First-principles data

r²SCAN+rVV10 gives a shorted capacitor of tetragonal (P4mm) PbTiO3 (001) between RuO2-ended SrRuO3(001) electrodes (17 cation planes thick, ending in PbO, cubic perovskite SrRuO3 strained to fit the film, abrupt single-domain model, with Sr in place of all the outermost cations at its top interface) (remark: not checked against measurements; carriers spilled into the film in r2SCAN+rVV10, so barriers and fields reflect a pinned band edge, not the interface) a voltage on the top electrode that equalizes the depths of the two ferroelectric wells, to first order of 0.09 V.